BaPd₂Zn₂ (space group I4/mmm, #139), (103) facet | RPBE (remark: on (103), next to Ba and Pd) | dissociation barrier of adsorbed O₂ (RPBE) 0.095 eV | RPBE dissociative adsorption energy of O₂ (adjacent fragments) -4.32 eV
Pt₂Ga₃ (space group P3̄m1, #164), (011̄1) facet | RPBE (remark: on (01−11), next to Ga and Pt) | dissociation barrier of adsorbed O₂ (RPBE) 0.403 eV | RPBE dissociative adsorption energy of O₂ (adjacent fragments) -1.99 eV
Pd4B (space group C2/c), (100) surface | RPBE (remark: on (100), next to Pd) | dissociation barrier of adsorbed O₂ (RPBE) 0.668 eV | Ea(O₂(g) dissociative adsorption, RPBE) 0.47 eV | RPBE dissociative adsorption energy of O₂ (adjacent fragments) -1.21 eV | RPBE energy of the O₂ dissociation transition state relative to the gas-phase molecule and clean surface 0.47 eV